Relaxed structures from a DFT study of vanadium (V, which isn't a vacancy) on Al's site in InAlP2 (P-4m2)

They can include metastable forms and reference structures, such as a clean host or a free molecule. Learned potentials proposed many of the starting structures, and made any amorphous part.

A periodic cell (Al11In12P24V, charge +2), relaxed in r2SCAN:
48
Lattice="-4.0164 -8.0328 -5.6938 4.0164 -8.0328 5.6938 -8.0328 4.0164 5.6938" pbc="T T T"
Al -6.061 -6.018 -2.801
V -2.016 -6.027 -2.84
P -6.032 -8.044 -1.568
P -2.014 -7.99 -1.622
P -2.021 -4.071 -1.617
P -2.009 -12.059 -1.543
P -6.031 -3.991 -1.544
In -4.056 -8.023 0.008
In -8.053 -4.049 -0.004
In -4.055 -4.035 0.029
P -4.002 -10.037 1.533
P -4.023 -2.007 1.539
P -0.024 -2.022 1.549
P 0.064 -14.054 1.63
P -0.015 -10.035 1.553
P -8.03 -6.029 1.554
P -4.011 -6.034 1.554
P -0.013 -6.035 1.562
P -8.114 -1.996 1.633
Al -6.016 -10.028 2.822
Al -10.045 -6.066 2.807
Al -6.021 -6.028 2.843
Al -2.022 -10.024 2.851
Al -2.02 -6.03 2.867
Al -5.996 -2.01 2.882
Al -2.028 -2.025 2.853
P -6.011 -12.03 4.127
P -6.016 -8.038 4.133
P -6.019 -4.027 4.131
P -2.01 -4.023 4.14
P -6.02 0.012 4.131
P -2.007 -8.041 4.162
P 2.008 -8.024 4.156
In -8.01 -7.994 5.666
In -4.026 -7.979 5.68
In 0.001 -8.021 5.706
In -7.997 -4 5.692
In -4.008 -4.005 5.692
In -0.008 -4.015 5.692
In -8 -0.026 5.7
In -4.015 -0.007 5.691
In -8.007 3.975 5.669
P 0.014 -6.013 7.244
P -4.016 -2.004 7.243
P -4.004 -6.011 7.26
Al -6.021 -5.985 8.507
Al -1.987 -6.015 8.541
Al -6.016 -2.01 8.53

A periodic cell (Al11In12P24V, atomic moments summing to 1.8 μB), relaxed in r2SCAN:
48
Lattice="-4.0164 -8.0328 -5.6938 4.0164 -8.0328 5.6938 -8.0328 4.0164 5.6938" pbc="T T T"
In -4.017 -8.03 -5.692
Al -6.045 -6.024 -2.839
V -2.011 -6.028 -2.84
P -2.011 -12.058 -1.551
P -2.015 -8.054 -1.562
P -6.032 -8.039 -1.555
P -6.03 -4.012 -1.553
P -2.012 -3.997 -1.563
In -8.031 -8.032 0.005
In -4.023 -8.035 0
In -8.031 -4.016 0.008
In -4.019 -4.015 0
P -0.008 -10.035 1.547
P -4.013 -6.025 1.547
P -0.002 -6.026 1.544
P -4.01 -2.005 1.547
P -0.018 -14.052 1.563
P -4.021 -10.041 1.551
P -8.027 -6.027 1.555
P -8.022 -2.004 1.562
P -0.004 -2.01 1.551
Al -2.013 -10.04 2.845
Al -10.04 -6.044 2.837
Al -6.018 -6.028 2.848
Al -2.007 -6.028 2.844
Al -2.006 -2.011 2.846
Al -6.027 -10.038 2.851
Al -6.008 -2.006 2.851
P -6.024 -12.044 4.147
P -6.018 -8.033 4.146
P -2.01 -8.036 4.139
P 2.006 -8.023 4.142
P -6.016 -4.019 4.136
P -2.006 -4.019 4.135
P -6.019 0.004 4.142
In -8.032 -8.03 5.693
In -4.01 -8.023 5.703
In -0.001 -8.028 5.694
In -8.03 -4.017 5.683
In -4.01 -4.013 5.693
In -0.002 -4.017 5.695
In -8.032 0.003 5.689
P -0.011 -6.022 7.247
P -4.017 -2.007 7.247
P -4.016 -6.011 7.251
Al -6.029 -6.006 8.532
Al -2.011 -6.02 8.549
Al -6.027 -2.008 8.531

A periodic cell (Al11In12P24V, charge -2, atomic moments summing to 2.8 μB), relaxed in r2SCAN:
48
Lattice="-4.0164 -8.0328 -5.6938 4.0164 -8.0328 5.6938 -8.0328 4.0164 5.6938" pbc="T T T"
Al -6.061 -6.033 -2.868
Al -2.008 -10.011 -2.817
P -2.038 -12.047 -1.571
P -2 -8.014 -1.552
P -6.008 -4.036 -1.561
P -1.994 -4.04 -1.566
P -6.02 -8.024 -1.533
In -0.034 -16.029 0.004
In -4.021 -12.052 0.013
In -0.03 -12.084 0
In -8.029 -8.019 0.016
In -3.971 -8.042 -0.007
In -0.033 -8.048 -0.004
In -8.002 -3.978 0.009
In -3.968 -4.006 -0.018
In -0.031 -3.984 -0.009
P -0.095 -14.054 1.536
P -0.006 -10.064 1.547
P -0.005 -6.016 1.535
P -7.938 -1.995 1.549
P -4.029 -10.052 1.577
P -8.027 -6.01 1.564
P -4.014 -6.022 1.552
P -3.964 -2 1.567
P 0.024 -1.98 1.558
V -10.044 -2.017 2.73
Al -2.001 -10.058 2.846
Al -1.998 -6.024 2.831
Al 1.982 -6.025 2.841
Al -5.977 -2.002 2.835
Al 1.984 -10.077 2.864
Al -6.031 -10.049 2.873
Al -6.015 -6.02 2.856
Al -1.97 -1.99 2.853
P -1.992 -8.032 4.117
P 1.982 -8.037 4.116
P -2.007 -4.013 4.139
P -6.033 -12.05 4.166
P -6.031 -8.033 4.152
P -6.021 -4.008 4.151
P -6.019 0 4.154
In -4 -8.062 5.697
In -0.002 -8.038 5.697
In -4.017 -4.019 5.704
P -4.038 -6.03 7.248
P -0.056 -6.029 7.254
P -4.021 -2.006 7.263
Al -2.044 -6.022 8.558

A periodic cell (Al11In12P24V, charge -1, atomic moments summing to 2.4 μB), relaxed in r2SCAN:
48
Lattice="-4.0164 -8.0328 -5.6938 4.0164 -8.0328 5.6938 -8.0328 4.0164 5.6938" pbc="T T T"
In -4.049 -8.015 -5.67
Al -6.104 -6.029 -2.852
Al -1.998 -10.037 -2.827
P -2.019 -12.058 -1.555
P -2.007 -8.025 -1.582
P -6.037 -4.022 -1.56
P -2.013 -4.028 -1.586
P -6.034 -8.035 -1.548
In -0.027 -12.064 0.022
In -4.02 -12.048 0.01
In -8.025 -8.026 0.02
In -3.989 -8.039 -0.029
In -8.008 -3.996 0.028
In -3.993 -4.016 -0.031
In -0.028 -4.005 -0.034
P -4.01 -6.028 1.539
P 0 -6.023 1.525
P -3.952 -2.012 1.544
P -0.128 -14.056 1.567
P -4.037 -10.036 1.559
P -0.015 -10.033 1.55
P -8.015 -6.023 1.571
P -7.902 -2 1.568
P 0.025 -2.013 1.55
V -10.037 -2.012 2.708
Al -2.021 -10.047 2.843
Al -2 -6.024 2.829
Al 1.991 -6.026 2.837
Al -5.937 -2.004 2.841
Al -1.969 -2.005 2.847
Al -6.03 -10.039 2.877
Al 1.983 -10.045 2.866
Al -6.002 -6.028 2.859
P -2.007 -8.03 4.127
P 1.992 -8.024 4.138
P -6.002 -4.014 4.143
P -2.002 -4.019 4.137
P -6.033 -12.04 4.179
P -6.022 -8.032 4.174
P -6.008 -0.002 4.153
In -3.989 -8.039 5.719
In -0.009 -8.031 5.7
In -8.054 -4.025 5.659
In -4.007 -4.017 5.705
P -4.038 -6.013 7.262
P -0.073 -6.021 7.251
P -4.016 -2.007 7.262
Al -2.046 -6.017 8.572

A periodic cell (Al11In12P24V, charge +1, atomic moments summing to 1 μB), relaxed in r2SCAN:
48
Lattice="-4.0164 -8.0328 -5.6938 4.0164 -8.0328 5.6938 -8.0328 4.0164 5.6938" pbc="T T T"
Al -6.058 -6.022 -2.813
V -2.016 -6.024 -2.85
P -2.009 -12.063 -1.551
P -6.031 -8.042 -1.554
P -2.018 -8.026 -1.607
P -2.02 -4.022 -1.602
P -6.031 -4 -1.54
In -8.03 -8.036 0.005
In -4.032 -8.027 0.003
In -8.044 -4.025 0.005
In -4.031 -4.024 0.016
P -4.006 -10.04 1.539
P -0.013 -10.036 1.543
P -4.011 -2.006 1.546
P -0.015 -2.014 1.548
P 0.008 -14.052 1.607
P -8.027 -6.025 1.555
P -4.011 -6.028 1.553
P -0.013 -6.032 1.55
P -8.057 -1.996 1.615
Al -6.018 -10.033 2.831
Al -2.014 -10.035 2.848
Al -10.043 -6.056 2.819
Al -6.018 -6.028 2.846
Al -2.015 -6.029 2.859
Al -5.997 -2.008 2.872
Al -2.014 -2.015 2.852
P -6.017 -12.034 4.135
P -6.019 -8.038 4.137
P 2.006 -8.022 4.147
P -6.016 -4.025 4.138
P -2.005 -4.02 4.139
P -6.018 0.008 4.143
P -2.006 -8.042 4.152
In -8.021 -8.019 5.677
In -4.02 -8.007 5.689
In 0.002 -8.025 5.702
In -8.021 -4.008 5.68
In -4.006 -4.012 5.691
In -0.001 -4.019 5.693
In -8.026 -0.012 5.69
In -8.021 4.002 5.68
P -0.001 -6.018 7.249
P -4.017 -2.008 7.245
P -4.008 -6.015 7.253
Al -6.027 -5.994 8.514
Al -2 -6.019 8.548
Al -6.025 -2.011 8.528

A periodic cell (Al23In24P48V, charge +2), relaxed in r2SCAN:
96
Lattice="0 8.0328 11.3876 8.0328 -12.0491 0 8.0328 12.0491 0" pbc="T T T"
In 8.043 -0.005 0.003
In 12.042 -0.002 0.003
In 8.042 4.019 0.01
In 12.04 4.022 0.011
P 8.031 -2.015 1.55
P 12.051 -2.013 1.547
P 8.024 10.05 1.548
P 8.108 -10.039 1.612
P 8.028 -6.033 1.554
P 4.021 -2.004 1.553
P 3.936 2.009 1.628
P 8.027 2.006 1.551
P 12.056 2.008 1.551
P 4.025 6.018 1.551
P 8.032 6.026 1.555
P 12.048 6.028 1.559
Al 6.017 -6.014 2.85
Al 10.043 -6.003 2.813
Al 6.032 -2.018 2.847
Al 10.041 -2.017 2.837
Al 6.031 6.034 2.849
Al 10.038 6.036 2.847
Al 6.014 10.032 2.847
Al 10.037 10.018 2.812
V 2.001 2.011 2.858
Al 6.055 2.011 2.884
Al 10.04 2.012 2.856
Al 14.026 2.009 2.883
P 6.026 -4.016 4.145
P 10.044 -4.031 4.138
P 6.028 -0.006 4.136
P 10.042 -0.008 4.13
P 14.054 -0.007 4.138
P 2.005 0.062 4.089
P 2.008 3.952 4.1
P 6.029 4.024 4.144
P 10.042 4.029 4.144
P 14.058 4.025 4.142
P 6.027 8.033 4.143
P 10.042 8.05 4.147
In 8.035 -4.011 5.684
In 4.054 0.013 5.708
In 8.048 0.006 5.694
In 12.033 0.004 5.696
In 4.058 4 5.719
In 8.045 4.017 5.708
In 12.04 4.013 5.705
In 16.025 4.002 5.719
In 4.019 8.038 5.685
In 8.031 8.029 5.692
In 12.052 8.027 5.692
In 7.991 12.062 5.713
P 8.039 -6.021 7.232
P 8.029 -2.008 7.233
P 8.029 2.004 7.247
P 12.051 2.003 7.247
P 4.011 6.026 7.231
P 8.03 6.031 7.248
P 12.052 6.026 7.246
P 4.02 10.039 7.236
P 8.041 10.041 7.237
P 12.04 10.045 7.231
P 4.013 2.002 7.26
P 8.033 14.051 7.262
Al 6.027 -2 8.53
Al 10.04 -2.007 8.514
Al 10.04 2.017 8.533
Al 2.008 6.013 8.531
Al 6.021 6.018 8.541
Al 10.04 6.026 8.542
Al 14.058 6.017 8.54
Al 6.021 10.042 8.533
Al 10.04 10.044 8.545
Al 6.036 2.01 8.556
Al 6.008 14.056 8.557
Al 10.039 14.056 8.562
P 10.042 -0.009 9.822
P 2.01 4.022 9.838
P 6.021 4.017 9.845
P 10.041 4.014 9.833
P 14.063 4.016 9.844
P 2.011 8.04 9.819
P 6.024 8.04 9.846
P 10.043 8.036 9.834
P 14.059 8.046 9.838
P 10.042 12.046 9.839
P 6.02 -0.011 9.852
P 6.029 12.033 9.852
In 8.048 0.038 11.362
In 4.014 4.007 11.386
In 8.038 4.021 11.38
In 12.046 4.025 11.377
In 0.015 8.001 11.36
In 4.003 7.998 11.365
In 4.001 12.084 11.365
In 8.037 16.055 11.385

A periodic cell (Al23In24P48V, atomic moments summing to 1.8 μB), relaxed in r2SCAN:
96
Lattice="0 8.0328 11.3876 8.0328 -12.0491 0 8.0328 12.0491 0" pbc="T T T"
In 8.031 -8.03 0.005
In 4.02 -4.017 -0.001
In 12.053 -4.014 -0.001
In 4.02 0.002 0.005
In 8.036 0.005 -0.001
In 12.051 0.005 0
In 4.022 4.014 0.003
In 12.05 4.015 0.002
In 8.032 12.048 0
P 8.033 -2.006 1.546
P 12.05 -2.005 1.548
P 4.018 6.025 1.548
P 8.032 6.023 1.548
P 12.049 6.023 1.549
P 8.019 -10.044 1.554
P 8.035 -6.02 1.553
P 4.015 -2.01 1.552
P 4.022 2.009 1.564
P 8.04 2.01 1.55
P 12.04 2.009 1.552
P 8.033 10.038 1.55
Al 6.023 -6.025 2.846
Al 10.043 -6.006 2.848
Al 6.025 -2.008 2.845
Al 10.04 -1.999 2.842
Al 6.037 2.009 2.844
Al 10.039 2.008 2.849
Al 14.042 2.009 2.844
Al 6.024 6.025 2.847
Al 10.039 6.016 2.844
Al 6.024 10.042 2.847
Al 10.04 10.024 2.85
V 1.999 2.012 2.858
P 6.028 -4.016 4.141
P 10.043 -4.001 4.142
P 2.01 -0.017 4.141
P 6.029 0 4.141
P 10.042 0.001 4.145
P 14.056 0.002 4.142
P 2.015 4.038 4.143
P 6.031 4.016 4.141
P 10.043 4.014 4.145
P 14.053 4.016 4.141
P 6.027 8.034 4.141
P 10.042 8.018 4.143
In 8.032 -8.024 5.689
In 8.035 -4.016 5.694
In 4.02 -0.004 5.692
In 8.034 -0.002 5.697
In 12.05 -0.001 5.697
In 4.024 4.024 5.695
In 8.035 4.019 5.696
In 12.05 4.019 5.697
In 4.018 8.035 5.692
In 8.033 8.032 5.693
In 12.052 8.03 5.692
In 8.032 12.042 5.695
P 8.034 -6.022 7.248
P 8.038 -2.011 7.246
P 4.014 2.008 7.237
P 8.035 2.008 7.243
P 12.048 2.009 7.244
P 4.016 6.031 7.247
P 8.035 6.026 7.246
P 12.048 6.026 7.247
P 4.015 10.039 7.246
P 8.029 10.033 7.25
P 12.052 10.037 7.244
P 8.035 14.061 7.234
Al 6.028 -2.004 8.539
Al 10.043 -2.008 8.547
Al 6.023 2.008 8.535
Al 10.04 2.006 8.544
Al 2.008 6.026 8.545
Al 6.024 6.024 8.54
Al 10.04 6.026 8.543
Al 14.057 6.023 8.541
Al 6.02 10.039 8.545
Al 10.041 10.044 8.539
Al 6.027 14.057 8.533
Al 10.039 14.058 8.535
P 6.024 0.003 9.835
P 10.041 0 9.843
P 2.011 4.014 9.835
P 6.026 4.014 9.832
P 10.043 4.016 9.836
P 14.059 4.013 9.832
P 2.011 8.034 9.842
P 6.026 8.03 9.838
P 10.045 8.036 9.834
P 14.058 8.036 9.832
P 6.03 12.052 9.833
P 10.045 12.052 9.834
In 8.032 4.017 11.385
In 8.037 12.048 11.386
In 8.033 16.064 11.385

A periodic cell (Al23In24P48V, charge -1, atomic moments summing to 2.4 μB), relaxed in r2SCAN:
96
Lattice="0 8.0328 11.3876 8.0328 -12.0491 0 8.0328 12.0491 0" pbc="T T T"
In 8.008 -8.051 0.017
In 8.029 -4.021 0.001
In 12.054 -4.024 0.001
In 4.038 0.011 0.018
In 16.045 0.015 0.018
In 4.045 4 0.014
P 8.032 -2.007 1.547
P 12.046 -2.01 1.546
P 8.075 2.01 1.54
P 12.004 2.01 1.542
P 8.034 6.021 1.545
P 12.046 6.021 1.545
P 7.913 -10.043 1.561
P 8.03 -6.021 1.553
P 4.015 -2.019 1.554
P 4.134 2.006 1.557
P 4.015 6.027 1.553
P 8.032 10.032 1.552
V 2.007 2.014 2.716
Al 6.019 -6.031 2.849
Al 6.023 -2.007 2.85
Al 10.038 -1.999 2.848
Al 6.084 2.006 2.835
Al 13.993 2.005 2.837
Al 6.024 6.02 2.846
Al 10.039 6.012 2.846
Al 6.021 10.042 2.847
Al 10.038 -6.018 2.868
Al 10.038 2.004 2.85
Al 10.039 10.036 2.871
P 6.026 -4.019 4.145
P 10.042 -3.998 4.148
P 2.007 -0.002 4.108
P 6.036 0 4.142
P 14.049 -0.003 4.142
P 2.009 4.025 4.108
P 6.034 4.014 4.139
P 10.041 4.009 4.146
P 14.046 4.012 4.141
P 6.023 8.031 4.144
P 10.039 8.011 4.144
P 10.042 0 4.153
In 8.034 -4.021 5.704
In 3.988 -0.004 5.656
In 8.029 -0.009 5.702
In 12.056 -0.008 5.701
In 0.03 4.031 5.655
In 3.987 4.029 5.657
In 8.03 4.013 5.695
In 12.05 4.014 5.696
In 4.015 8.03 5.704
In 8.032 8.032 5.698
In 12.047 8.032 5.697
In 8.062 12.043 5.66
P 4.011 2.012 7.214
P 12.046 2.004 7.25
P 8.033 6.018 7.246
P 12.045 6.02 7.247
P 8.026 10.039 7.243
P 12.05 10.043 7.239
P 8.035 14.065 7.213
P 8.031 -6.028 7.252
P 8.036 -2.012 7.257
P 8.033 2.005 7.25
P 4.015 6.022 7.251
P 4.01 10.038 7.257
Al 6.017 -2.01 8.54
Al 6.006 2.008 8.524
Al 6.021 6.022 8.538
Al 10.038 6.021 8.543
Al 14.055 6.024 8.539
Al 6.026 10.035 8.541
Al 10.038 10.04 8.53
Al 6.039 14.057 8.522
Al 10.038 14.061 8.514
Al 10.039 -2.012 8.566
Al 10.038 1.995 8.555
Al 2.005 6.034 8.552
P 6.018 0.005 9.822
P 2.007 4.013 9.831
P 6.025 4.012 9.829
P 10.042 4.012 9.838
P 14.058 4.012 9.827
P 6.029 8.025 9.831
P 10.042 8.032 9.831
P 14.052 8.029 9.829
P 6.033 12.054 9.818
P 10.041 12.055 9.819
P 10.043 -0.005 9.863
P 2.009 8.033 9.864
In 4.015 4.018 11.384
In 8.033 8.036 11.384
In 12.048 8.036 11.386
In 8.036 12.047 11.378
In 12.044 12.047 11.379
In 8.032 16.068 11.385

A periodic cell (Al23In24P48V, charge +1, atomic moments summing to 1 μB), relaxed in r2SCAN:
96
Lattice="0 8.0328 11.3876 8.0328 -12.0491 0 8.0328 12.0491 0" pbc="T T T"
In 8.038 0 0.001
In 12.046 0.002 0.001
In 8.039 4.016 0.005
In 12.043 4.019 0.006
P 8.03 -6.029 1.547
P 4.02 -2.005 1.547
P 8.031 -2.011 1.548
P 12.05 -2.01 1.545
P 4.023 6.02 1.544
P 8.032 6.025 1.549
P 8.027 10.047 1.544
P 8.049 -10.039 1.604
P 3.992 2.009 1.611
P 8.035 2.008 1.552
P 12.045 2.01 1.553
P 12.049 6.027 1.553
Al 6.021 -6.02 2.847
Al 10.043 -6.001 2.824
Al 6.027 -2.012 2.846
Al 10.04 -2.008 2.839
Al 6.028 6.029 2.846
Al 10.038 6.026 2.845
Al 6.018 10.038 2.845
Al 10.038 10.019 2.825
V 2 2.012 2.857
Al 6.048 2.011 2.868
Al 10.038 2.011 2.854
Al 14.028 2.009 2.869
P 6.026 -4.016 4.141
P 10.044 -4.014 4.137
P 2.006 0.01 4.101
P 6.029 -0.004 4.142
P 10.042 -0.004 4.136
P 14.055 -0.005 4.143
P 2.01 4.009 4.105
P 6.029 4.023 4.146
P 10.042 4.023 4.146
P 14.057 4.023 4.145
P 6.027 8.033 4.139
P 10.042 8.033 4.141
In 8.035 -4.011 5.685
In 4.03 0.009 5.696
In 8.042 0.003 5.696
In 12.042 0.001 5.697
In 4.034 4.008 5.704
In 8.039 4.019 5.704
In 12.046 4.016 5.704
In 16.052 4.008 5.701
In 4.019 8.038 5.685
In 8.033 8.03 5.69
In 12.051 8.029 5.689
In 8.017 12.057 5.701
P 8.038 -6.022 7.233
P 8.032 -2.009 7.238
P 8.031 2.006 7.247
P 12.05 2.005 7.247
P 4.012 6.028 7.233
P 8.031 6.03 7.248
P 12.05 6.029 7.246
P 4.018 10.039 7.24
P 8.038 10.04 7.237
P 12.044 10.043 7.232
P 4.014 2.004 7.25
P 8.033 14.056 7.251
Al 6.025 -2.001 8.531
Al 10.04 -2.009 8.527
Al 6.029 2.009 8.548
Al 10.04 2.011 8.538
Al 2.008 6.021 8.534
Al 6.019 6.022 8.539
Al 10.04 6.028 8.543
Al 14.059 6.022 8.538
Al 6.023 10.041 8.535
Al 10.04 10.043 8.54
Al 6.017 14.056 8.548
Al 10.039 14.058 8.549
P 6.023 -0.007 9.846
P 10.042 -0.008 9.829
P 2.009 4.02 9.834
P 6.023 4.018 9.838
P 10.041 4.016 9.833
P 14.062 4.017 9.836
P 2.01 8.038 9.828
P 6.021 8.037 9.843
P 10.042 8.037 9.834
P 14.061 8.044 9.836
P 6.027 12.04 9.844
P 10.042 12.048 9.835
In 8.043 0.012 11.377
In 4.016 4.013 11.383
In 8.034 4.019 11.379
In 12.05 4.02 11.378
In 0.011 8.027 11.376
In 4.007 8.024 11.38
In 4.008 12.058 11.378
In 8.034 16.062 11.383

A periodic cell (Al11In12P24V, charge +2), relaxed in HSE06:
48
Lattice="-4.0164 -8.0328 -5.6938 4.0164 -8.0328 5.6938 -8.0328 4.0164 5.6938" pbc="T T T"
Al -6.058 -6.018 -2.793
V -2.012 -6.027 -2.842
P -6.027 -8.045 -1.559
P -2.014 -7.981 -1.638
P -2.017 -4.079 -1.634
P -2.004 -12.055 -1.533
P -6.029 -3.988 -1.536
In -4.05 -8.016 0.006
In -8.059 -4.043 -0.006
In -4.049 -4.04 0.024
P -4.004 -10.031 1.526
P -0.018 -10.037 1.543
P -8.028 -6.023 1.547
P -4.028 -2.014 1.533
P -0.029 -2.018 1.541
P 0.076 -14.053 1.643
P -4.011 -6.032 1.554
P -0.008 -6.033 1.56
P -8.12 -1.999 1.642
Al -6.018 -10.029 2.82
Al -2.024 -10.022 2.85
Al -10.046 -6.068 2.797
Al -6.022 -6.026 2.846
Al -2.016 -6.03 2.868
Al -5.997 -2.011 2.892
Al -2.031 -2.026 2.853
P -6.015 -12.031 4.128
P -6.018 -8.038 4.135
P -6.025 -4.027 4.143
P -2.009 -4.022 4.147
P -6.028 0.013 4.138
P -2.011 -8.04 4.168
P 2.013 -8.026 4.162
In -8.004 -7.999 5.67
In -4.034 -7.986 5.682
In 0.001 -8.026 5.704
In -8.005 -3.995 5.694
In -4.008 -4.009 5.693
In -0.006 -4.012 5.693
In -8.006 -0.029 5.701
In -4.017 -0.006 5.692
In -8.003 3.979 5.672
P 0.021 -6.016 7.237
P -4.017 -2.006 7.236
P -4.001 -6.019 7.253
Al -6.022 -5.984 8.497
Al -1.984 -6.016 8.538
Al -6.012 -2.008 8.534

A periodic cell (Al11In12P24V, charge +1, net moment 1 μB), relaxed in HSE06:
48
Lattice="-4.0164 -8.0328 -5.6938 4.0164 -8.0328 5.6938 -8.0328 4.0164 5.6938" pbc="T T T"
Al -6.056 -6.021 -2.811
V -2.013 -6.026 -2.849
P -2.017 -8.026 -1.612
P -2.018 -4.024 -1.612
P -2.006 -12.059 -1.541
P -6.027 -8.042 -1.549
P -6.03 -3.998 -1.535
In -4.028 -8.025 0.002
In -8.047 -4.019 0.008
In -4.027 -4.028 0.012
P -4.01 -10.035 1.538
P -0.016 -10.041 1.535
P -8.027 -6.022 1.546
P -4.012 -6.029 1.549
P -0.005 -6.03 1.544
P -4.012 -2.012 1.54
P -0.015 -2.01 1.537
P 0.012 -14.053 1.613
P -8.054 -1.997 1.619
Al -6.022 -10.037 2.836
Al -2.016 -10.032 2.849
Al -10.044 -6.057 2.814
Al -6.021 -6.025 2.847
Al -2.01 -6.029 2.855
Al -5.995 -2.007 2.877
Al -2.013 -2.017 2.85
P -6.018 -12.04 4.142
P -6.018 -8.036 4.139
P -6.022 -4.023 4.147
P -2.006 -4.021 4.143
P -6.026 0.009 4.149
P -2.011 -8.037 4.158
P 2.008 -8.023 4.153
In -8.016 -8.024 5.679
In -4.025 -8.012 5.693
In 0 -8.028 5.702
In -8.026 -4.007 5.683
In -4.007 -4.013 5.693
In -0.002 -4.014 5.694
In -8.032 -0.013 5.69
In -4.015 -0.003 5.698
In -8.018 4.007 5.683
P -4.01 -6.02 7.245
P 0.001 -6.018 7.242
P -4.016 -2.008 7.239
Al -6.028 -5.993 8.509
Al -2.001 -6.021 8.543
Al -6.021 -2.009 8.533

A periodic cell (Al11In12P24V, net moment 2 μB), relaxed in HSE06:
48
Lattice="-4.0164 -8.0328 -5.6938 4.0164 -8.0328 5.6938 -8.0328 4.0164 5.6938" pbc="T T T"
Al -6.048 -6.027 -2.854
V -2.008 -6.026 -2.843
P -2.01 -12.06 -1.55
P -2.013 -8.057 -1.552
P -6.026 -4.022 -1.554
P -2.015 -3.991 -1.554
P -6.025 -8.033 -1.55
In -4.016 -12.046 0
In -0.003 -12.048 -0.002
In -8.031 -8.032 0.001
In -4.018 -8.042 0.003
In -8.025 -4.01 0.005
In -4.02 -4.01 0.001
In -0.006 -4.007 -0.002
In -0.004 0.001 0.001
P -0.004 -10.043 1.549
P -8.029 -6.023 1.546
P -4.019 -6.025 1.539
P 0 -6.025 1.534
P -4.003 -2.006 1.549
P 0.005 -2.006 1.549
P -0.024 -14.054 1.55
P -4.021 -10.044 1.555
P -8.009 -2.002 1.555
Al 2.005 -10.022 2.845
Al -10.037 -6.042 2.845
Al -6.021 -6.024 2.848
Al -2.007 -6.023 2.837
Al -1.998 -2.009 2.849
Al -6.027 -10.041 2.857
Al -2.01 -10.041 2.851
Al -6.003 -2.005 2.85
P -6.024 -8.03 4.15
P -2.007 -8.028 4.139
P 2.004 -8.021 4.146
P -6.021 -4.015 4.146
P -2.006 -4.019 4.141
P -6.027 0.003 4.15
P -6.024 -12.049 4.156
In -4.01 -8.03 5.695
In -0.002 -8.031 5.695
In -8.034 -4.024 5.689
In -4.011 -4.015 5.694
P -4.02 -6.021 7.24
P -0.023 -6.02 7.238
P -4.014 -2.006 7.242
Al -2.019 -6.021 8.548
Al -6.027 -2.009 8.531

A periodic cell (Al11In12P24V, charge -1, net moment 3 μB), relaxed in HSE06:
48
Lattice="-4.0164 -8.0328 -5.6938 4.0164 -8.0328 5.6938 -8.0328 4.0164 5.6938" pbc="T T T"
Al -6.112 -6.032 -2.86
Al -1.997 -10.041 -2.821
P -2.022 -12.06 -1.555
P -2.008 -8.047 -1.565
P -6.028 -4.028 -1.56
P -2.009 -4.006 -1.571
P -6.028 -8.033 -1.543
In -0.032 -12.067 0.016
In -4.019 -12.046 0.01
In -8.025 -8.026 0.016
In -3.987 -8.041 -0.022
In -0.025 -8.048 -0.028
In -7.998 -3.991 0.026
In -3.989 -4.011 -0.03
In -0.031 -4 -0.027
P -0.009 -10.042 1.544
P -4.015 -6.025 1.533
P 0.003 -6.023 1.517
P -3.948 -2.012 1.544
P 0.032 -2.007 1.545
P -0.147 -14.056 1.55
P -4.034 -10.037 1.56
P -8.018 -6.021 1.562
P -7.881 -1.998 1.561
V -10.04 -2.012 2.712
Al -2.014 -10.047 2.845
Al -1.999 -6.019 2.823
Al 1.993 -6.024 2.835
Al -5.93 -2.003 2.848
Al -1.962 -2.004 2.847
Al -6.028 -10.044 2.879
Al 1.981 -10.039 2.874
Al -6.006 -6.029 2.861
P -2.006 -8.023 4.125
P 1.99 -8.018 4.137
P -2.004 -4.018 4.142
P -6.03 -12.042 4.193
P -6.023 -8.035 4.179
P -6.008 -4.015 4.152
P -6.017 0.003 4.161
In -3.985 -8.045 5.714
In -0.009 -8.035 5.697
In 3.977 -8.013 5.713
In -4.008 -4.02 5.705
P -0.085 -6.023 7.242
P -4.046 -6.022 7.254
P -4.014 -2.008 7.254
Al -2.054 -6.014 8.572

A periodic cell (Al11In12P24V, charge -2, net moment 4 μB), relaxed in HSE06:
48
Lattice="-4.0164 -8.0328 -5.6938 4.0164 -8.0328 5.6938 -8.0328 4.0164 5.6938" pbc="T T T"
Al -6.078 -6.028 -2.858
Al -2.007 -10.019 -2.818
P -2.031 -12.05 -1.565
P -1.993 -4.018 -1.558
P -6.017 -8.025 -1.531
P -2.003 -8.035 -1.546
P -6.008 -4.029 -1.55
In -4.02 -12.05 0.011
In -0.027 -12.086 0.003
In -8.027 -8.018 0.012
In -3.973 -8.036 -0.006
In -0.035 -8.046 -0.004
In -8.007 -3.983 0.009
In -3.966 -4.01 -0.019
In -0.033 -3.982 -0.006
P -0.126 -14.063 1.531
P -0.001 -10.063 1.541
P -4.013 -6.021 1.549
P -0.002 -6.013 1.529
P -7.908 -2.002 1.544
P -4.026 -10.045 1.565
P -8.027 -6.01 1.56
P -3.957 -2.006 1.556
P 0.023 -1.981 1.555
V -10.045 -2.016 2.721
Al -2 -10.056 2.845
Al -1.997 -6.024 2.833
Al 1.985 -6.024 2.843
Al -5.958 -1.998 2.842
Al 1.986 -10.065 2.869
Al -6.029 -10.048 2.865
Al -6.015 -6.023 2.858
Al -1.97 -1.996 2.857
P -2.002 -8.033 4.123
P 1.986 -8.031 4.127
P -2.009 -4.016 4.147
P -6.029 -12.047 4.165
P -6.029 -8.037 4.158
P -6.027 -4.009 4.153
P -6.025 0.002 4.165
In -4 -8.061 5.7
In -0.007 -8.037 5.696
In 3.989 -8.004 5.694
In -4.02 -4.018 5.7
P -4.041 -6.029 7.242
P -0.064 -6.026 7.247
P -4.022 -2.005 7.251
Al -2.048 -6.023 8.558
